First-principles data

crystal & symmetry & case & method & remark & result \\
\hline
FePtNi6 & Pmm2 & +2% biaxial strain in the (010) plane, other dimensions held & DFT (PBEsol) & - & density of states N(E) averaged over approximately EF ± 0.2 eV 1.315 states/eV per atom; electron spin polarization in an energy window around EF -70.92 %; maximum local spin moment 2.920 μB; average in-plane stress (tensile positive) 9.357 GPa \\
Na4AgAlSn2 & C2/m & - & DFT (PBE) & doubtful & density of states N(E) averaged over approximately EF ± 0.2 eV 0.150 states/eV per atom \\